monoclinic ordered Rb$_{0.2}$Na$_{0.2}$Li$_{0.6}$Br (P2$_{1}$, No. 4) | r2SCAN meta-GGA | mass per unit volume 2.88 g cm⁻³ | energy relative to competing phases 39 meV/atom | cohesive energy of the solid 3.09 eV per atom
monoclinic Br$_{6}$Ga$_{2}$ILi (P2$_{1}$, No. 4) | r2SCAN+rVV10 | magnetization M 0.0 μ_B/atom
triclinic Cl$_{4}$SSe$_{3}$Ti$_{3}$ (P1, No. 1) | HSEsol | computed band gap 0.8 eV
tetragonal CoFe$_{2}$Ni (I4/mmm, No. 139) | DFT (PBE) | maximum on-site magnetic moment 2.66 Bohr magnetons | saturation magnetisation μ_0M_s 1.89 T | modulus of the electron spin polarization P(E$_{F}$) 66 % | energy of the lowest non-ferromagnetic order relative to the ferromagnetic state 81 meV per magnetic atom